Computed values

Q: What does DFT-r2SCAN give for the asymmetric 33.6° grain boundary (-2 -13 5)/(-3 -3 2) (Σ33) in CsCl-type NiAl?
A: The radius of the largest empty sphere, measured to the nearest nucleus is 2.01 Å.

Q: What does DFT-r2SCAN give for the Σ33 (225)[1-10] STGB in CsCl-type IrAl?
A: The radius of the largest interstitial hole, to the nearest nucleus is 2.14 Å.

Task: estimate the DFT-r2SCAN result for the asymmetric 51.7° grain boundary (6 -8 5)/(2 0 -1) (Σ25) in fcc Cu.
Answer: radius of the largest empty sphere, measured to the nearest nucleus 1.95 Å

Task: estimate the DFT-r2SCAN result for the (-1 7 -6)/(-2 3 -1) asymmetric tilt boundary of fcc rhodium with a 33.3° rotation around the common [111] axis.
Answer: radius of the largest empty sphere, measured to the nearest nucleus 2.18 Å